Within r²SCAN, Ta2RuCo3Ni2 [Cmmm] is found to have a mean density of states in a window of roughly ±0.2 eV centred on EF of 0.383 states/eV per atom, a near-EF spin polarization of -66.70 %, a G_VRH of 124.4 GPa, a polycrystalline Young's modulus (Hill) of 317.5 GPa, a maximum site-projected spin moment of 1.148 μB and a Poisson's ratio (Hill) of 0.276. Within SevenNet-l3i5 (machine-learned potential), Li3LaAs2 [P-3m1] is found to have a ΔHf of -1.03 eV per atom. LuCrRh6 [P4/mmm] was studied in HSE06, where its stiffness matrix element C33 equals 355.5 GPa, its stiffness matrix element C44 equals 146.9 GPa, its Poisson's ratio (Hill) equals 0.263, its longitudinal wave velocity of the polycrystalline aggregate equals 5.740 km s⁻¹, its S-wave velocity of the polycrystalline material equals 3.256 km s⁻¹ and its Debye temperature from elastic wave velocities equals 444.7 K. Cu3PTe2S2 [Pc] was studied in GGA-PBEsol, where its ΔHf equals -0.12 eV per atom. Within r²SCAN, Ti2Ta2AgCu5 [P4mm] is found to have a mean density of states in a window of roughly ±0.2 eV centred on EF of 0.593 states/eV per atom, a near-EF spin polarization of 5.35 % and a maximum site-projected spin moment of 0.356 μB. Within MS-B86bl, Zr2Al3 [Fdd2] (-2% (001) biaxial strain) is found to have a reflectance R at λ = 589 nm of 51.45 %, an optical constant n at 589 nm of 3.528, an optical constant k at λ = 589 nm of 2.927, an optical constant n at 193 nm of 1.547 and an optical constant k at λ = 193 nm of 2.761. Within r2SCAN+rVV10, BaSrLiRuO6 [F-43m] is found to have a mean density of states in a window of roughly ±0.2 eV centred on EF of 0.552 states/eV per atom. Within AM05, LaInS2 [R-3m] (at 1.5 GPa) is found to have a calculated smallest valence-to-conduction band gap at the same k-point of 1.867 eV. HgGaSbS [R3m] was studied in PBEsol+D3(BJ), where its cell volume per atom equals 26.1 A^3/atom. Within PBEsol+DMFT, copper(II) hexafluorozirconate [I4/m] is found to have a largest screened d-shell local moment in the paramagnetic phase of 0.967 μB and a maximum short-time (τ = 0) d-shell moment of 0.986 μB. Within HSE06, Ag2CdSiS3Te [Pm] is found to have a ΔHf of -0.46 eV per atom. α-silver gallium oxide was studied in HSE06, where its calculated smallest valence-to-conduction band gap at the same k-point equals 3.456 eV. In experiments on AgGaO2 (β, cristobalite structure, Pna21), the band gap is 2.18 eV. Within EAM (force field), Co3Cu [Pmmn] is found to have a cell volume per atom of 11.3 A^3/atom. Within GGA-PBEsol, Y3MoS6 [R-3] (remark: not the ground state; doubtful: the cells may be in different spin or electronic states, so their differences needn't come from the stated change) is found to have a mean density of states in a window of roughly ±0.4 eV centred on EF of 0.347 states/eV per atom. Within HSE06, Rh6ZnPt [Cmmm] is found to have a cell volume per atom of 13.7 A^3/atom. Zr2W2N3 [C2/m] (+1.6% uniaxial strain along [100], other dimensions held) was studied in HSE06, where its calculated band gap Eg equals 0.00 eV. Ni5Ge [C2/m] (-1% (100) biaxial strain) was studied in PBEsol+DMFT, where its largest screened d-shell local moment in the paramagnetic phase equals 0.192 μB, its maximum short-time (τ = 0) d-shell moment equals 1.018 μB and its quasiparticle mass renormalization equals 1.763. Within BEEF-vdW, lead(II,IV) oxide [Pbam] (under an applied pressure of 9 GPa) is found to have a calculated smallest valence-to-conduction band gap at the same k-point of 1.170 eV. Rb2GeH5F [I4mm] was studied in HSE06, where its mass density equals 3.056 g/cc, its mean nearest-neighbour distance equals 1.971 angstrom, its a equals 5.780 angstrom, its c-axis lattice parameter equals 8.704 angstrom and its avg. NN distance at the Ge site (6 neighbors) equals 1.716 angstrom. Within r2SCAN+D3(BJ)+SOC, β-oxygen is found to have a maximum site-projected spin moment of 0.832 μB and a largest orbital moment magnitude on any atom of 0.000 μB. Within GGA-PBEsol, In2BiSbO8 [Immm] is found to have a ΔHf of -1.41 eV per atom. Within GGA-PBEsol, Cr5Ir [P4/mmm] is found to have a ΔHf of 0.02 eV per atom. TaWCo6 [Pmm2] was studied in GGA-PBEsol, where its mean density of states in a window of roughly ±0.2 eV centred on EF equals 0.934 states/eV per atom, its near-EF spin polarization equals -1.37 % and its maximum site-projected spin moment equals 0.629 μB. sodium titanium disulfide [P-3m1] was studied in r2SCAN+SOC, where its mean density of states in a window of roughly ±0.2 eV centred on EF equals 0.640 states/eV per atom. Within r²SCAN, Pt3CoGe4 [Pm] is found to have a bulk modulus K of 166 GPa. AlW4Mo5 [P4/mmm] was studied in r²SCAN, where its mass density equals 13.13 g/cc, its mean nearest-neighbour distance equals 2.710 angstrom, its a equals 3.171 angstrom, its c-axis lattice parameter equals 15.63 angstrom and its avg. NN distance at the Al site (8 neighbors) equals 2.750 angstrom. Within GGA-PBEsol, Au3Si [Pm-3m] is found to have a stiffness matrix element C44 of 6.32 GPa, a Poisson's ratio (Hill) of 0.474, a longitudinal wave velocity of the polycrystalline aggregate of 3.213 km s⁻¹, a S-wave velocity of the polycrystalline material of 0.709 km s⁻¹ and a Debye temperature from elastic wave velocities of 94.39 K. Within GGA-PBEsol, Pt6Ag2Zn [Fmmm] (+3.6% biaxial (001) strain at constant perpendicular cell length) is found to have a mean density of states in a window of roughly ±0.2 eV centred on EF of 1.046 states/eV per atom, a strain energy of 52.85 meV/atom and an average of the two in-plane principal stresses (tension taken as positive) of 13.98 GPa. K2NiF4-type Sr2FeO4 (moments aligned ↑↑↓↓) was studied in GGA-PBEsol, where its magnetic moment equals 0.00 μ_B/atom. Rb2MnBr4 [Fmmm] (uniaxial [001] strain of -2%) was studied in GGA-PBEsol (remark: doubtful), where its conduction-band effective mass equals 4.72 m0. NiCu2Al4 [Cmmm] was studied in r²SCAN, where its Debye temperature from elastic wave velocities equals 561.2 K. Within r2SCAN+D3(BJ), CaLuSi2 [Amm2] is found to have a ΔHf of -0.70 eV per atom.